Relaxed structures from a DFT study of these cases:
- tricarbonyl(trimethylenemethane)ruthenium adsorbed on a full inhibitor layer of acetylacetone (enol) (bound by Hacac + OH* → C5H7O2* + H2O; 2.5 per nm²) on a disordered RuO2 layer on Ru(0001), with 3.8 OH per nm² (a model of ruthenium's native oxide)
- the reaction Ru(tmm)(CO)3 → Ru(tmm)(CO)2* + CO (Ru(tmm)(CO)3 = tricarbonyl(trimethylenemethane)ruthenium) at a full inhibitor layer of acetylacetone (enol) (bound by Hacac + OH* → C5H7O2* + H2O; 2.5 per nm²) on a disordered RuO2 layer on Ru(0001), with 3.8 OH per nm² (a model of ruthenium's native oxide)
- the reaction [C5H7O2]* + Ru(tmm)(CO)3 → [C5H7O2]Ru(tmm)(CO)2* + CO (Ru(tmm)(CO)3 = tricarbonyl(trimethylenemethane)ruthenium) at a full inhibitor layer of acetylacetone (enol) (bound by Hacac + OH* → C5H7O2* + H2O; 2.5 per nm²) on a disordered RuO2 layer on Ru(0001), with 3.8 OH per nm² (a model of ruthenium's native oxide)
- the reaction O-H* + Ru(tmm)(CO)3 → O-Ru(CO)3(tmm·H)* (Ru(tmm)(CO)3 = tricarbonyl(trimethylenemethane)ruthenium) at a full inhibitor layer of acetylacetone (enol) (bound by Hacac + OH* → C5H7O2* + H2O; 2.5 per nm²) on a disordered RuO2 layer on Ru(0001), with 3.8 OH per nm² (a model of ruthenium's native oxide)
- tricarbonyl(trimethylenemethane)ruthenium adsorbed on a full inhibitor layer of acetylacetone (enol) (bound by Hacac + OH* → C5H7O2* + H2O; 2.5 per nm²), less one molecule per cell, on a disordered RuO2 layer on Ru(0001), with 3.8 OH per nm² (a model of ruthenium's native oxide)
- the reaction O-H* + Ru(tmm)(CO)3 → O-Ru(CO)3(tmm·H)* (Ru(tmm)(CO)3 = tricarbonyl(trimethylenemethane)ruthenium) at a full inhibitor layer of acetylacetone (enol) (bound by Hacac + OH* → C5H7O2* + H2O; 2.5 per nm²), less one molecule per cell, on a disordered RuO2 layer on Ru(0001), with 3.8 OH per nm² (a model of ruthenium's native oxide)
- the reaction Ru(tmm)(CO)3 → Ru(tmm)(CO)2* + CO (Ru(tmm)(CO)3 = tricarbonyl(trimethylenemethane)ruthenium) at a full inhibitor layer of acetylacetone (enol) (bound by Hacac + OH* → C5H7O2* + H2O; 2.5 per nm²), less one molecule per cell, on a disordered RuO2 layer on Ru(0001), with 3.8 OH per nm² (a model of ruthenium's native oxide)
- the reaction [C5H7O2]* + Ru(tmm)(CO)3 → [C5H7O2]Ru(tmm)(CO)2* + CO (Ru(tmm)(CO)3 = tricarbonyl(trimethylenemethane)ruthenium) at a full inhibitor layer of acetylacetone (enol) (bound by Hacac + OH* → C5H7O2* + H2O; 2.5 per nm²), less one molecule per cell, on a disordered RuO2 layer on Ru(0001), with 3.8 OH per nm² (a model of ruthenium's native oxide)

They can include metastable forms and reference structures, such as a clean host or a free molecule. Learned potentials proposed many of the starting structures, and made any amorphous part.

A slab (C26H36O41Ru92, net moment 3.2 μB), relaxed in r2SCAN+rVV10 with the first 25 atoms held:
195
Lattice="13.485 0 0 -6.7425 11.6784 0 0 0 27.5" pbc="T T F"
Ru 1.348 0.779 6
Ru 4.045 0.779 6
Ru 6.742 0.779 6
Ru 9.439 0.779 6
Ru 12.136 0.779 6
Ru 0 3.114 6
Ru 2.697 3.114 6
Ru 5.394 3.114 6
Ru 8.091 3.114 6
Ru 10.788 3.114 6
Ru -1.349 5.45 6
Ru 1.348 5.45 6
Ru 4.045 5.45 6
Ru 6.742 5.45 6
Ru 9.439 5.45 6
Ru -2.697 7.786 6
Ru 0 7.786 6
Ru 2.697 7.786 6
Ru 5.394 7.786 6
Ru 8.091 7.786 6
Ru -4.046 10.121 6
Ru -1.349 10.121 6
Ru 1.348 10.121 6
Ru 4.045 10.121 6
Ru 6.742 10.121 6
Ru 5.4 1.559 8.038
Ru 1.341 3.892 8.013
Ru 4.044 3.897 8.037
Ru 6.75 3.882 8.041
Ru 9.437 3.882 8.017
Ru -2.678 6.234 8.039
Ru -0.03 6.244 8.026
Ru 2.729 6.24 8.039
Ru -4.04 8.543 8.021
Ru 1.358 8.58 8.046
Ru 6.741 8.551 8.016
Ru -5.376 10.911 8.026
Ru -2.71 10.901 8.043
Ru 5.378 10.92 8.045
Ru 0.001 1.548 8.056
Ru 8.097 1.544 8.087
Ru 10.781 1.543 8.08
Ru 2.69 1.564 8.062
Ru -1.359 3.908 8.056
Ru 5.407 6.216 8.066
Ru 8.081 6.24 8.053
Ru -1.352 8.568 8.058
Ru 4.076 8.588 8.069
Ru -0.008 10.887 8.085
Ru 2.7 10.889 8.112
Ru 9.439 5.423 10.044
Ru 1.341 5.519 9.996
Ru 6.786 10.262 10.033
Ru 1.327 0.813 10.142
Ru 4.057 0.858 10.122
Ru 8.127 3.049 10.134
Ru 5.418 3.077 10.112
Ru 10.755 3.098 10.064
Ru -0.028 3.187 10.059
Ru 2.635 3.159 10.111
Ru 4.099 5.434 10.141
Ru 6.772 5.371 10.124
Ru -2.685 7.768 10.135
Ru -0.006 7.811 10.101
Ru 2.775 7.795 10.097
Ru 8.192 7.784 10.129
Ru -4.067 10.115 10.078
Ru -1.4 10.096 10.149
Ru 6.7 0.739 10.158
Ru 9.429 0.851 10.234
Ru 12.179 0.852 10.206
Ru -1.305 5.458 10.229
Ru 5.407 7.676 10.155
Ru 1.233 10.034 10.206
Ru 4.223 10.044 10.26
O 2.632 10.789 11.411
O -0.678 4.181 11.767
O 1.186 5.988 11.941
O 4.038 1.22 12.037
O 8.778 2.347 12.021
O 2.239 3.377 12.041
O 9.501 5.076 11.96
O 6.69 0.55 12.127
O 1.192 0.976 12.12
O 5.626 7.334 12.067
O 8.482 7.711 12.115
O 2.937 7.919 12.081
O -2.388 10.13 12.062
O 11.993 1.188 12.184
O 6.834 4.865 12.197
Ru 6.784 8.879 12.187
O 5.014 9.89 12.162
O 4.142 5.211 12.335
Ru 6.398 11.326 12.296
Ru -3.989 11.501 12.275
Ru 6.837 2.548 12.374
Ru 4.105 3.179 12.384
Ru -0.284 7.356 12.578
Ru -0.569 10.371 12.731
Ru -2.194 5.362 12.77
Ru -2.942 8.137 12.777
O -5.525 10.287 12.762
Ru 1.874 9.367 12.858
Ru 0.878 4.417 13.077
Ru 8.224 5.905 13.171
Ru 2.677 6.319 13.195
Ru 5.749 5.989 13.465
O 5.444 2.851 13.569
O 10.96 3.63 13.66
O -0.513 5.732 13.75
O -1.241 8.613 13.658
O -3.395 6.527 13.813
O 1.26 7.743 13.845
O 0.223 2.939 13.899
Ru 12.111 2.019 14.069
Ru 9.197 2.761 14.112
O 0.696 10.29 14.131
H 3.647 10.855 14.059
O 10.4 1.333 14.236
O 8.251 4.348 14.214
H 3.933 9.065 14.204
O -3.733 9.379 14.222
O 2.852 0.481 14.272
O 2.446 4.629 14.337
O 7.13 7.047 14.294
O 4.207 6.882 14.421
C 3.257 9.899 14.396
O 12.89 0.183 14.504
O 7.637 1.584 14.619
H 7.201 9.57 15.029
H 5.13 1.247 15.117
O 5.606 4.905 15.244
H 2.357 4.864 15.293
H 4.019 6.395 15.268
C 2.762 0.241 15.512
Ru 0.258 8.596 15.494
C -3.689 9.442 15.493
H 5.513 9.367 15.484
H -0.752 11.445 15.471
C 6.445 9.876 15.75
C 6.221 11.347 15.69
C 5.817 0.783 15.826
C 7.094 1.538 15.777
C 2.744 9.934 15.778
H -2.684 7.612 15.937
H 1.68 2.015 15.956
O -1.214 2.588 16.007
H 9.952 0.304 16.087
O 9.581 3.132 16.059
H 8.109 5.275 16.123
H 9.07 7.556 16.093
H 2.642 7.794 16.063
C -3.863 10.672 16.143
H 3.404 2.156 16.218
C 2.552 1.482 16.345
C -3.543 8.185 16.288
C -0.07 7.034 16.399
C 2.159 8.717 16.376
C 5.976 5.078 16.451
C 2.816 11.068 16.507
O 3.089 5.58 16.562
H 7.259 6.705 16.704
H 6.742 9.556 16.747
H 5.385 0.754 16.822
C 7.329 5.617 16.798
C 12.84 0.418 16.851
C -0.879 1.802 16.945
C 7.61 2.118 16.935
C -0.483 9.452 16.935
C 8.813 2.813 17.024
O -0.278 6.076 16.999
H -3.896 10.661 17.224
H 2.417 1.253 17.402
H -3.455 8.385 17.355
C 5.102 4.82 17.529
C 3.713 5.012 17.504
H 2.121 8.763 17.463
H 2.479 11.079 17.539
H 7.054 1.966 17.849
H 7.574 5.391 17.835
H 6.257 11.569 17.782
O -0.874 9.929 17.911
C -0.677 2.47 18.274
H -1.17 3.439 18.288
H 9.875 4.16 18.294
H 0.395 2.637 18.415
C 9.319 3.228 18.375
H 2.388 3.653 18.434
H 5.558 4.629 18.492
H 10.001 2.458 18.745
C 2.898 4.584 18.698
H 2.128 5.326 18.912
H -1.022 1.842 19.095
H 8.505 3.329 19.092
H 3.506 4.398 19.582

A slab (C27H36O42Ru92, net moment 2.4 μB), relaxed in r2SCAN+rVV10 with the first 25 atoms held:
197
Lattice="13.485 0 0 -6.7425 11.6784 0 0 0 27.5" pbc="T T F"
Ru 1.348 0.779 6
Ru 4.045 0.779 6
Ru 6.742 0.779 6
Ru 9.439 0.779 6
Ru 12.136 0.779 6
Ru 0 3.114 6
Ru 2.697 3.114 6
Ru 5.394 3.114 6
Ru 8.091 3.114 6
Ru 10.788 3.114 6
Ru -1.349 5.45 6
Ru 1.348 5.45 6
Ru 4.045 5.45 6
Ru 6.742 5.45 6
Ru 9.439 5.45 6
Ru -2.697 7.786 6
Ru 0 7.786 6
Ru 2.697 7.786 6
Ru 5.394 7.786 6
Ru 8.091 7.786 6
Ru -4.046 10.121 6
Ru -1.349 10.121 6
Ru 1.348 10.121 6
Ru 4.045 10.121 6
Ru 6.742 10.121 6
Ru 5.392 1.561 8.033
Ru 1.342 3.893 8.019
Ru 4.042 3.898 8.044
Ru 6.751 3.882 8.045
Ru 9.438 3.888 8.019
Ru -2.673 6.233 8.043
Ru -0.029 6.244 8.033
Ru 2.731 6.235 8.038
Ru -4.04 8.544 8.021
Ru 1.354 8.57 8.025
Ru 6.742 8.553 8.017
Ru -5.372 10.912 8.033
Ru 5.381 10.919 8.049
Ru 0.002 1.547 8.054
Ru 8.099 1.546 8.079
Ru 10.78 1.544 8.078
Ru 2.687 1.565 8.065
Ru -1.357 3.912 8.058
Ru 5.407 6.213 8.066
Ru 8.082 6.24 8.054
Ru -1.349 8.576 8.062
Ru 4.076 8.587 8.064
Ru -2.707 10.895 8.059
Ru -0.019 10.89 8.066
Ru 2.706 10.896 8.108
Ru 9.441 5.427 10.047
Ru 1.347 5.513 10.005
Ru 6.789 10.268 10.041
Ru 6.693 0.75 10.131
Ru 4.056 0.86 10.121
Ru 5.4 3.083 10.107
Ru 8.129 3.055 10.122
Ru 10.75 3.1 10.063
Ru -0.026 3.18 10.061
Ru 2.634 3.161 10.126
Ru 4.1 5.431 10.147
Ru 6.774 5.37 10.127
Ru 5.413 7.674 10.147
Ru -2.68 7.771 10.134
Ru 0.001 7.807 10.104
Ru 2.779 7.784 10.087
Ru 8.188 7.782 10.132
Ru 1.23 10.027 10.142
Ru -4.064 10.103 10.093
Ru 1.318 0.823 10.151
Ru 9.426 0.857 10.221
Ru 12.176 0.857 10.204
Ru -1.376 10.105 10.19
Ru -1.299 5.454 10.271
Ru 4.225 10.038 10.256
O 2.605 10.753 11.356
O -0.654 4.146 11.772
O 4.031 1.205 12.038
O 8.776 2.355 12.017
O 9.5 5.068 11.959
O 1.232 5.935 11.966
O 6.647 0.617 12.09
O 1.166 0.982 12.127
O 2.269 3.368 12.091
O 5.646 7.33 12.051
O 8.458 7.711 12.116
O 3.009 7.87 12.06
O -2.412 10.136 12.068
O 11.959 1.198 12.182
O 6.839 4.867 12.208
Ru 6.769 8.888 12.191
O 4.979 9.892 12.191
Ru 6.365 11.333 12.3
Ru -4.018 11.501 12.275
Ru 6.843 2.569 12.4
Ru 4.138 3.154 12.407
O 4.168 5.188 12.387
Ru -0.217 7.334 12.578
Ru 1.752 9.263 12.626
Ru -2.903 8.137 12.738
Ru -2.194 5.332 12.774
O -5.552 10.299 12.774
Ru -0.561 10.452 12.758
Ru 0.878 4.395 13.124
Ru 8.229 5.899 13.178
Ru 2.702 6.341 13.221
Ru 5.752 6.012 13.468
O 5.444 2.801 13.617
O -1.211 8.633 13.557
O 10.943 3.603 13.699
O -0.521 5.718 13.749
O -3.366 6.527 13.783
O 1.312 7.704 13.763
O 0.95 10.427 13.82
O 0.185 2.93 13.932
Ru 12.08 1.984 14.093
Ru 9.176 2.714 14.128
O 8.247 4.323 14.213
O -3.733 9.324 14.199
O 2.877 0.424 14.268
O 10.377 1.279 14.271
O 7.159 7.024 14.323
O 4.231 6.994 14.396
O 12.872 0.146 14.459
O 2.351 4.75 14.486
O 7.647 1.487 14.624
H 5.422 9.299 14.884
H 5.356 0.563 15.029
H 7.169 9.467 15.072
O 5.53 4.918 15.184
H 2.81 8.825 15.189
H 4.04 6.649 15.307
H 2.053 5.071 15.358
C 2.734 0.165 15.503
C -3.66 9.377 15.469
C 6.208 9.72 15.523
C 6.05 11.195 15.591
C 7.197 1.28 15.801
H -0.378 11.009 15.813
C 6.018 0.367 15.876
H -2.367 7.759 15.918
H 0.548 7.902 15.853
H 1.689 1.964 15.951
H -4.067 7.373 16.048
O -1.217 2.435 16.068
O 9.541 3.091 16.074
H 8.033 5.144 16.146
C 2.822 9.34 16.14
C -3.919 10.591 16.124
H 3.412 2.049 16.242
C 2.538 1.398 16.346
C -3.33 8.151 16.255
H 3.578 10.105 16.268
C 5.892 4.964 16.395
C -0.189 5.221 16.502
H 6.14 9.26 16.507
C 12.612 0.177 16.796
H 5.471 0.492 16.809
C 7.238 5.445 16.823
O 3.169 6.017 16.768
H 7.188 6.54 16.814
C 0.658 8.423 16.797
O -1.198 5.534 16.896
C 1.619 9.469 16.894
C 12.506 1.572 16.967
C 7.734 1.816 16.971
C 8.853 2.643 17.048
H -3.972 10.572 17.204
H -3.29 8.356 17.323
H 2.379 1.159 17.397
C 4.957 4.595 17.4
H -0.21 8.456 17.447
C 3.657 5.068 17.5
H 5.925 11.25 17.691
H 7.44 5.138 17.848
H 7.26 1.54 17.903
Ru 2.585 7.93 17.883
C 1.852 9.933 18.24
C -0.728 2.142 18.332
H 9.923 3.988 18.317
H 5.344 4.059 18.261
H 0.346 2.336 18.423
C 9.341 3.072 18.402
H 1.75 4.692 18.394
H 2.629 10.674 18.397
H -1.245 3.09 18.455
C 2.801 4.496 18.604
C 4.303 8.197 18.581
H 2.971 3.421 18.69
H 9.981 2.287 18.813
H 1.013 9.986 18.925
O 5.337 8.506 18.999
H 12.479 1.444 19.12
H 8.511 3.212 19.094
C 1.782 7.24 19.43
H 3.039 4.95 19.567
O 1.237 6.979 20.415

A slab (C26H36O41Ru92, net moment 2.4 μB), relaxed in r2SCAN+rVV10 with the first 25 atoms held:
195
Lattice="13.485 0 0 -6.7425 11.6784 0 0 0 27.5" pbc="T T F"
Ru 1.348 0.779 6
Ru 4.045 0.779 6
Ru 6.742 0.779 6
Ru 9.439 0.779 6
Ru 12.136 0.779 6
Ru 0 3.114 6
Ru 2.697 3.114 6
Ru 5.394 3.114 6
Ru 8.091 3.114 6
Ru 10.788 3.114 6
Ru -1.349 5.45 6
Ru 1.348 5.45 6
Ru 4.045 5.45 6
Ru 6.742 5.45 6
Ru 9.439 5.45 6
Ru -2.697 7.786 6
Ru 0 7.786 6
Ru 2.697 7.786 6
Ru 5.394 7.786 6
Ru 8.091 7.786 6
Ru -4.046 10.121 6
Ru -1.349 10.121 6
Ru 1.348 10.121 6
Ru 4.045 10.121 6
Ru 6.742 10.121 6
Ru 5.392 1.561 8.033
Ru 1.342 3.893 8.019
Ru 4.042 3.898 8.044
Ru 6.75 3.882 8.044
Ru 9.438 3.888 8.019
Ru -2.673 6.233 8.043
Ru -0.029 6.244 8.033
Ru 2.73 6.234 8.037
Ru -4.04 8.544 8.021
Ru 1.353 8.57 8.025
Ru 6.742 8.553 8.017
Ru -5.373 10.912 8.033
Ru 5.382 10.919 8.048
Ru 0.002 1.547 8.055
Ru 8.099 1.546 8.079
Ru 10.78 1.544 8.078
Ru 2.686 1.565 8.066
Ru -1.357 3.911 8.058
Ru 5.408 6.213 8.066
Ru 8.082 6.24 8.054
Ru -1.349 8.576 8.062
Ru 4.077 8.587 8.063
Ru -2.708 10.895 8.058
Ru -0.019 10.89 8.066
Ru 2.706 10.895 8.108
Ru 9.441 5.427 10.048
Ru 1.347 5.513 10.005
Ru 6.789 10.268 10.041
Ru 6.693 0.75 10.131
Ru 4.055 0.86 10.121
Ru 5.401 3.082 10.108
Ru 8.129 3.055 10.122
Ru 10.75 3.099 10.064
Ru -0.026 3.18 10.061
Ru 2.634 3.161 10.127
Ru 4.1 5.432 10.146
Ru 6.774 5.369 10.127
Ru 5.413 7.674 10.147
Ru -2.68 7.771 10.133
Ru 0 7.806 10.105
Ru 2.779 7.785 10.084
Ru 8.188 7.782 10.133
Ru 1.229 10.027 10.142
Ru -4.064 10.104 10.092
Ru 1.319 0.823 10.153
Ru 9.427 0.856 10.22
Ru 12.177 0.856 10.205
Ru -1.377 10.105 10.189
Ru -1.299 5.454 10.271
Ru 4.226 10.039 10.255
O 2.605 10.753 11.356
O -0.652 4.148 11.776
O 4.029 1.206 12.039
O 8.774 2.357 12.018
O 9.501 5.068 11.961
O 1.231 5.937 11.965
O 6.645 0.618 12.09
O 1.169 0.983 12.13
O 2.268 3.372 12.091
O 5.65 7.329 12.051
O 8.456 7.708 12.117
O 3.009 7.877 12.056
O -2.414 10.134 12.068
O 11.96 1.198 12.182
O 6.839 4.863 12.21
Ru 6.769 8.889 12.191
O 4.98 9.894 12.19
Ru 6.367 11.334 12.301
Ru -4.016 11.5 12.277
Ru 6.841 2.57 12.399
Ru 4.136 3.156 12.406
O 4.17 5.191 12.379
Ru -0.219 7.334 12.581
Ru 1.751 9.267 12.626
Ru -2.903 8.134 12.738
Ru -2.192 5.334 12.777
O -5.55 10.298 12.775
Ru -0.564 10.451 12.758
Ru 0.876 4.399 13.127
Ru 8.229 5.896 13.181
Ru 2.707 6.346 13.212
Ru 5.751 6.011 13.468
O 5.442 2.802 13.616
O -1.212 8.632 13.559
O 10.939 3.603 13.697
O -0.521 5.719 13.754
O -3.366 6.526 13.785
O 1.313 7.705 13.76
O 0.946 10.427 13.82
O 0.184 2.935 13.934
Ru 12.078 1.99 14.092
Ru 9.173 2.713 14.129
O 8.243 4.323 14.22
O -3.734 9.314 14.202
O 2.885 0.41 14.273
O 10.377 1.28 14.271
O 7.162 7.018 14.329
O 4.234 7.003 14.389
O 12.877 0.157 14.457
O 2.366 4.752 14.474
O 7.646 1.481 14.621
H 5.413 9.308 14.877
H 5.356 0.541 15.016
H 7.159 9.48 15.063
O 5.51 4.92 15.19
H 2.757 8.781 15.18
H 4.04 6.659 15.298
H 2.149 5.102 15.36
C 2.73 0.149 15.506
C -3.671 9.36 15.471
C 6.198 9.728 15.516
C 6.038 11.203 15.587
C 7.191 1.269 15.796
H -0.374 10.995 15.807
C 6.016 0.351 15.866
H 1.682 1.945 15.949
H -2.399 7.724 15.932
H 0.538 7.796 15.95
H -4.107 7.364 16.048
O -1.217 2.45 16.064
O 9.531 3.084 16.08
C 2.787 9.309 16.122
C -3.93 10.575 16.127
H 8.001 5.133 16.161
H 3.53 10.092 16.216
C 2.528 1.379 16.349
H 3.404 2.03 16.252
C -3.359 8.13 16.26
C 5.861 4.962 16.403
H 6.134 9.265 16.498
O 3.127 5.992 16.734
C 12.583 0.184 16.79
H 5.465 0.473 16.797
C 7.206 5.436 16.839
H 7.161 6.531 16.835
C 0.667 8.353 16.871
C 1.608 9.42 16.914
C 12.487 1.581 16.962
C 7.72 1.807 16.969
C 8.837 2.636 17.05
H -3.997 10.554 17.206
H -3.328 8.338 17.328
H 2.362 1.137 17.398
C 4.917 4.589 17.401
C 3.61 5.042 17.474
H -0.176 8.381 17.552
H 5.88 11.255 17.685
H 7.241 1.53 17.898
H 7.403 5.123 17.863
Ru 2.644 7.915 17.888
C 1.884 9.908 18.245
C -0.759 2.144 18.332
H 9.88 3.992 18.33
H 5.296 4.051 18.263
H -1.232 3.117 18.434
C 9.315 3.065 18.408
H 1.681 4.73 18.35
H 2.647 10.671 18.36
H 0.32 2.283 18.454
H 2.809 3.354 18.518
C 2.716 4.442 18.531
C 4.382 8.209 18.516
H 9.97 2.291 18.815
O 5.426 8.53 18.901
H 1.073 9.95 18.964
H 12.392 1.462 19.113
H 8.482 3.186 19.099
H 2.992 4.783 19.53
C 1.94 7.227 19.484
O 1.467 6.965 20.504

A slab (C22H30O41Ru92, net moment 3.8 μB), relaxed in r2SCAN+rVV10 with the first 25 atoms held:
185
Lattice="13.485 0 0 -6.7425 11.6784 0 0 0 30" pbc="T T F"
Ru 1.348 0.779 6
Ru 4.045 0.779 6
Ru 6.742 0.779 6
Ru 9.439 0.779 6
Ru 12.136 0.779 6
Ru 0 3.114 6
Ru 2.697 3.114 6
Ru 5.394 3.114 6
Ru 8.091 3.114 6
Ru 10.788 3.114 6
Ru -1.349 5.45 6
Ru 1.348 5.45 6
Ru 4.045 5.45 6
Ru 6.742 5.45 6
Ru 9.439 5.45 6
Ru -2.697 7.786 6
Ru 0 7.786 6
Ru 2.697 7.786 6
Ru 5.394 7.786 6
Ru 8.091 7.786 6
Ru -4.046 10.121 6
Ru -1.349 10.121 6
Ru 1.348 10.121 6
Ru 4.045 10.121 6
Ru 6.742 10.121 6
Ru 5.394 1.56 8.034
Ru 1.343 3.893 8.018
Ru 4.041 3.898 8.044
Ru 6.751 3.881 8.043
Ru 9.439 3.887 8.017
Ru -2.673 6.234 8.043
Ru -0.028 6.244 8.032
Ru 2.731 6.237 8.041
Ru -4.038 8.543 8.02
Ru 1.356 8.57 8.028
Ru 6.744 8.556 8.016
Ru -5.373 10.911 8.036
Ru 0.004 1.544 8.055
Ru 8.1 1.546 8.08
Ru 10.781 1.544 8.079
Ru 2.684 1.563 8.066
Ru -1.357 3.909 8.057
Ru 5.407 6.211 8.06
Ru 8.081 6.239 8.053
Ru -1.348 8.576 8.065
Ru 4.072 8.59 8.062
Ru -2.705 10.892 8.058
Ru -0.019 10.89 8.067
Ru 2.705 10.896 8.107
Ru 5.381 10.918 8.051
Ru 9.437 5.425 10.047
Ru 1.349 5.512 10.005
Ru 6.697 0.748 10.138
Ru 4.056 0.853 10.115
Ru 5.396 3.082 10.103
Ru 8.131 3.058 10.119
Ru 10.751 3.1 10.064
Ru -0.026 3.18 10.058
Ru 2.635 3.159 10.126
Ru 4.099 5.428 10.143
Ru 6.77 5.368 10.122
Ru 5.414 7.683 10.126
Ru -2.677 7.77 10.134
Ru 0.002 7.806 10.107
Ru 2.782 7.782 10.101
Ru 8.188 7.784 10.126
Ru 1.233 10.028 10.143
Ru -4.063 10.101 10.092
Ru 6.79 10.271 10.051
Ru 1.32 0.818 10.16
Ru 9.427 0.856 10.222
Ru 12.176 0.857 10.208
Ru -1.373 10.101 10.2
Ru -1.299 5.449 10.256
Ru 4.22 10.038 10.261
O 2.603 10.754 11.361
O -0.649 4.145 11.769
O 4.034 1.178 12.032
O 8.783 2.363 12.017
O 9.473 5.081 11.965
O 1.232 5.939 11.965
O 5.63 7.344 12.012
O 6.667 0.599 12.099
O 1.171 0.971 12.143
O 2.268 3.352 12.09
O 8.471 7.724 12.104
O 3.012 7.837 12.087
O -2.401 10.125 12.072
O 11.958 1.197 12.183
O 6.834 4.847 12.197
Ru 6.766 8.883 12.196
O 4.973 9.892 12.199
Ru 6.363 11.328 12.313
Ru -4.021 11.483 12.285
Ru 6.852 2.554 12.387
Ru 4.139 3.129 12.402
O 4.161 5.169 12.396
Ru -0.21 7.343 12.586
Ru 1.752 9.241 12.618
Ru -2.901 8.139 12.745
Ru -2.207 5.351 12.751
O -5.564 10.295 12.821
Ru -0.547 10.43 12.768
Ru 0.873 4.392 13.111
Ru 8.206 5.916 13.167
Ru 2.681 6.319 13.245
Ru 5.729 5.98 13.452
O 5.443 2.749 13.604
O -1.208 8.628 13.581
O 10.913 3.629 13.68
O -0.528 5.713 13.72
O -3.378 6.531 13.78
O 1.315 7.707 13.787
O 0.981 10.415 13.833
O 0.167 2.938 13.936
Ru 12.047 2.014 14.067
Ru 9.148 2.752 14.134
O 8.2 4.365 14.24
O 7.088 7.109 14.234
O -3.707 9.333 14.218
O 2.952 0.397 14.275
O 10.346 1.314 14.265
O 12.809 0.168 14.491
O 2.33 4.72 14.527
O 4.23 6.93 14.457
O 7.65 1.497 14.676
H 4.988 9.409 14.826
O 5.649 4.886 15.025
H 5.27 0.63 15.074
H 6.431 4.312 15.07
H 6.72 9.39 15.124
H 4.208 6.441 15.295
H 1.918 4.991 15.361
C -4.011 9.35 15.448
C 2.56 0.155 15.463
C 5.767 9.745 15.52
C 5.747 11.228 15.587
C 7.072 1.465 15.814
H 1.451 1.932 15.796
H -0.93 7.537 15.779
H -0.375 11.148 15.826
C 5.954 0.479 15.914
H 8.5 7.535 15.936
O -1.332 2.505 16.039
H -3.24 7.441 16.018
O 9.451 3.203 16.085
C -4.31 10.579 16.065
H 3.147 2.063 16.204
C -4.088 8.085 16.243
C 2.282 1.397 16.265
H -1.18 5.792 16.31
H 1.185 8.694 16.273
C -0.592 6.7 16.379
H 5.594 9.288 16.492
C 0.803 6.6 16.664
C 12.158 0.219 16.755
H 5.411 0.56 16.854
C 12.12 1.615 16.942
C 7.42 2.26 16.908
C 1.479 7.841 16.872
C 8.56 3.064 16.984
H -4.596 10.556 17.108
H 2.51 7.823 17.206
H 2.048 1.179 17.307
H -4.138 8.294 17.311
H 0.608 4.615 17.523
C 1.164 5.545 17.568
H 5.253 11.289 17.634
H 6.792 2.204 17.787
H 2.19 5.476 17.915
H 8.212 4.806 18.123
C 8.794 3.884 18.219
C 12.026 2.135 18.347
H 9.842 4.159 18.3
H -1.414 3.221 18.352
Ru 0.01 7.255 18.47
C -0.959 8.898 18.505
O -1.551 9.879 18.488
H 11.078 1.816 18.789
H -0.659 1.725 18.966
H 8.463 3.371 19.122
C -1.3 6.212 19.384
O -2.083 5.56 19.91
C 1.158 7.604 19.964
O 1.877 7.815 20.83
